Simulation summary

hexagonal AgLi$_{3}$Ge (P6$_{3}$/mmc) was studied in r2SCAN+rVV10, where its density equals 3.93 g/cm^3, its E$_{hull}$ (compound itself excluded from the hull) equals 99 meV/atom, its cohesive energy of the solid equals 2.63 eV per atom and its DOS at E$_{F}$ equals 0.22 per eV per atom.
AgF5 (P21/c) was studied in DFT-PBE, where its net spin moment equals 0.0 μ_B/atom.
tetragonal Nb$_{2}$Rb$_{2}$F$_{11}$ (I4/mmm) was studied in DFT-r2SCAN, where its density equals 3.32 g/cm^3 and its cohesive energy of the solid equals 4.88 eV per atom.
FeTeSe (P213) was studied in DFT-r2SCAN, where its cell volume per atom equals 22 Å³/atom.
Within r2SCAN+rVV10, monoclinic HgTeI (P2$_{1}$/c) is found to have a net spin moment of 0.0 μ_B/atom.
tetragonal Pd$_{2}$GeS$_{4}$ (P4/nmm) was studied in r2SCAN+rVV10, where its cell volume per atom equals 22 Å³/atom.
LaSbO3 (P21/c) was studied in r2SCAN+rVV10, where its computed VBM–CBM gap equals 2.1 eV.
monoclinic MnCuLiSe$_{2}$ (P2$_{1}$/m) was studied in DFT-r2SCAN, where its largest local moment equals 4.10 μ_B, its saturation magnetization equals 0.00 T and its magnetic energy difference ΔE = E$_{other}$ − E$_{FM}$ (lowest-energy other order) equals -186 meV per magnetic atom.
Within DFT-r2SCAN, monoclinic TiSr$_{2}$O$_{4}$ (P2$_{1}$/m) is found to have a computed E$_{g}$^dir of 4.36 eV.
orthorhombic PtLa$_{2}$H$_{4}$O$_{2}$ (Cmce) was studied in DFT-r2SCAN, where its E$_{hull}$ (compound itself excluded from the hull) equals -150 meV/atom.
Within DFT-r2SCAN, monoclinic HfMnN$_{2}$ (P2/c) is found to have a density of 9.46 g/cm^3, an E$_{hull}$ (compound itself excluded from the hull) of 45 meV/atom and a cohesive energy of the solid of 6.08 eV per atom.
Within DFT-r2SCAN, tetragonal Ni$_{2}$ZrSi$_{3}$ (I4/mmm) is found to have a cell volume per atom of 14 Å³/atom.
Within DFT-r2SCAN, Ca2BN2Cl (Pnma) is found to have a net spin moment of 0.0 μ_B/atom.
Within r2SCAN+U, orthorhombic MnSrOF$_{4}$ (Imma) is found to have a density of 4.24 g/cm^3.
monoclinic PtSi$_{2}$P$_{2}$ (P2$_{1}$/c) was studied in HSEsol, where its cell volume per atom equals 16 Å³/atom.
hexagonal Zr$_{3}$Sc (P6$_{3}$/mmc) was studied in DFT-r2SCAN, where its shear modulus G equals 46 GPa and its Young's modulus equals 117 GPa.
monoclinic RhTeI (C2/m) was studied in r2SCAN+rVV10, where its cell volume per atom equals 28 Å³/atom.
monoclinic OsOBr (P2/c) was studied in r2SCAN+rVV10, where its cell volume per atom equals 18 Å³/atom.
orthorhombic MoTaLiO$_{6}$ (P2$_{1}$2$_{1}$2) was studied in r2SCAN+rVV10, where its net spin moment equals 0.0 μ_B/atom.
Within r2SCAN+rVV10, tetragonal WLi$_{3}$O$_{3}$F$_{3}$ (I$\bar{4}$m2) is found to have a net spin moment of 0.0 μ_B/atom.
PbHfO3 (R3m) was studied in r2SCAN+rVV10, where its density equals 10.12 g/cm^3, its E$_{hull}$ (compound itself excluded from the hull) equals 14 meV/atom and its cohesive energy of the solid equals 6.48 eV per atom.
tetragonal IrNb$_{2}$B$_{2}$ (P4/mnc) was studied in DFT-PBE, where its ΔE$_{f}$ equals -0.7 eV per atom.
Within PBE+D3, tetragonal SbBr$_{2}$F (I$\bar{4}$) is found to have a net spin moment of 0.0 μ_B/atom.
orthorhombic CrK$_{2}$P$_{2}$ (Ibam) was studied in DFT-r2SCAN, where its net spin moment equals 0.0 μ_B/atom.